Computed values

formula & system & functional & remark & net Si gain per ALD cycle at a substrate temperature of 100 °C [atoms/nm²] & net Ti gain per ALD cycle at a substrate temperature of 100 °C [atoms/nm²] & net Si gain per ALD cycle at a substrate temperature of 200 °C [atoms/nm²] & net Ti gain per ALD cycle at a substrate temperature of 200 °C [atoms/nm²] & net Si gain per ALD cycle at a substrate temperature of 300 °C [atoms/nm²] & net Ti gain per ALD cycle at a substrate temperature of 300 °C [atoms/nm²] \\
\hline
thermal atomic layer deposition of TiSi$_{2}$ from Ti(CH$_{3}$)Cl$_{3}$ and then SiH$_{3}$Cl on the silicon-terminated C54-TiSi$_{2}$(111) surface & doses: 10 Pa for 2 s then 100 Pa for 10 s, with 5 s purges & a mean-field microkinetic model on r2SCAN+rVV10//rev-vdW-DF2 (worse than guessing on published processes) & this model missed its lab check; the model has no sink for the precursor's carbon, so any that stays limits growth; saturation is unsure, as dense layers rebuild the surface; no growth of TiSi2, with solid SiC favoured; that may be false, as this functional puts deposition too far uphill & 0.00 & 0.00 & 0.00 & 0.00 & 0.00 & 0.00 \\